| Crystal | Space group | Functional | Magnetic moment [μB/atom] |
|---|---|---|---|
| triclinic copper iron molybdenum oxide Cu16FeMo7O32 | P1, No. 1 | r2SCAN | 0.0 |
| orthorhombic niobium nitride Nb2N3 | Pnma, No. 62 | r2SCAN | 0.0 |
| rhombohedral PbZn7O16 | R-3, No. 148 | r2SCANh | 0.0 |
| monoclinic ZnAg2GeTe2Se2 | C2, No. 5 | r2SCAN+rVV10 | 0.0 |